Computed values

## Rb2Co2PtS4 (Fmmm)
r²SCAN results
hull distance: 46 meV per atom
energy of cohesion: 3.96 eV per atom
ρ_calc: 4.85 g/cc
formation energy with SOC: -0.796 eV per atom

## Mg3Pd2Sn (Cmmm)
r²SCAN results
ε2^inter(3 eV): 12
ε2^inter(5 eV): 5.4

## La3NTe3 (C2/m)
r²SCAN+rVV10 results
remark: elastically unstable
ρ_calc: 6.13 g/cc

## Fr2SnAs2S6 (P-3m1)
r²SCAN + spin-orbit coupling results
energy separation of the spin-split valence bands: 0.00 meV
valence-band spin-splitting coefficient α: 0.00 eV Å
conduction-band spin splitting: 0.00 meV
conduction band spin splitting parameter αc: 0.00 eV Å

## AgBiSF2 (Cmcm)
r²SCAN results
first-neighbor distance r(Ag–S): 2.34 Å
first-neighbor distance r(Bi–F): 2.35 Å

## Sc3PtN (Pnma)
r²SCAN results
bulk modulus B: 136 GPa

## Ca5In4Ga (P4/mmm)
r²SCAN results
ε2^inter(3 eV): 8.4
ε2^inter(5 eV): 5.1

## Tl2CuAuCl6 (I4/mmm)
r²SCAN+rVV10 results
calculated min. direct gap (incl. SOC): 0.20 eV

## BaAuZn2 (Cmcm)
r²SCAN results
first-neighbor distance r(Au–Zn): 2.66 Å
first-neighbor distance r(Ba–Au): 3.23 Å

## Pt2Ga (P6_3/mmc)
r²SCAN results
ε2^inter(3 eV): 10
ε2^inter(5 eV): 7.5

## Sr4OF6 (P4_2/nmc)
r²SCAN results
first-neighbor distance r(Sr–O): 2.39 Å
first-neighbor distance r(Sr–F): 2.46 Å

## C24H20Cl2CuN4O4 (P-1)
r²SCAN+rVV10 results
mh at 2° to [001]: 17 m_0

## BaMgAg4Zn2 (R-3m)
r²SCAN results
Mg NQCC (absolute value): 0.236 MHz
highest ν_NQR(Mg): 0.071 MHz
Vzz at the Zn nucleus: 4.34 ×10²¹ V/m²
asymmetry parameter of the electric field gradient at Zn: 0.00
Zn NQCC (absolute value): 12.8 MHz
highest ν_NQR(Zn): 3.84 MHz

## CsMnInBr4 (P2_1/m)
r²SCAN+U+rVV10 results
electron density-of-states effective mass: 2.1 m_0
effective density of states at the conduction band edge at 300 K: 7.6e+19 cm⁻³
splitting between the lowest CB and the next like-spin CB: 0.18 eV
hole effective mass: 1.1 m_0
valence band DOS mass: 1.9 m_0
effective DOS Nv (T = 300 K): 6.8e+19 cm⁻³

## Cs2Hg3Cl8 (C2/m)
r²SCAN+rVV10 results
enthalpy of formation: -1.30 eV per atom

## Mg7In2 (P-31m)
r²SCAN results
ε2^inter(0.5 eV): 178
ε2^inter(0.75 eV): 84
ε2^inter(1 eV): 49
ε2^inter(1.25 eV): 36
ε2^inter(1.5 eV): 27
ε2^inter(2 eV): 13

## Na3CaPu2S6 (C2/m)
r²SCAN results
Pu-site μ_spin magnitude (incl. SOC): 4.20 μ_B
net spin moment with SOC: 8.69 μB per formula unit

## Pd4Au3Ga (I4/mmm)
r²SCAN results
real dielectric function ε1(633 nm): -9.0
imaginary dielectric function ε2(633 nm): 19

## Ba6PdAg5 (Cmmm)
r²SCAN results
stiffness coefficient c44: 11.2 GPa
stiffness coefficient c55: 10.9 GPa
stiffness coefficient c66: 12.3 GPa

## FeNi9Al2 (P4/mmm)
r²SCAN results
ε2^inter(0.5 eV): 38
ε2^inter(0.75 eV): 58
ε2^inter(1 eV): 65
ε2^inter(1.25 eV): 51
ε2^inter(1.5 eV): 40
ε2^inter(2 eV): 29

## IrPdSn4 (P4/mmm), 193Ir Mössbauer spectroscopy
r²SCAN results
Ir isomer shift δ (vs. Ir metal): -0.33 mm/s

## BiThTe (P4/nmm)
r²SCAN+rVV10 results
stiffness coefficient c11: 103 GPa
stiffness coefficient c12: 72.8 GPa
stiffness coefficient c13: 44.3 GPa
stiffness coefficient c33: 127 GPa
stiffness coefficient c44: 31.0 GPa
stiffness coefficient c66: 54.3 GPa

## ScPdAgAl (F-43m)
r²SCAN results
electron occupation of the 3p subshell per aluminum atom: 2.7
centre of gravity of the occupied Al 3p states with respect to the Fermi energy: -2.89 eV

## Ti3Ni2Pd2P4 (Pm)
r²SCAN results
ε2^inter(0.5 eV): 23
ε2^inter(0.75 eV): 37
ε2^inter(1 eV): 38
ε2^inter(1.25 eV): 34
ε2^inter(1.5 eV): 27
ε2^inter(2 eV): 21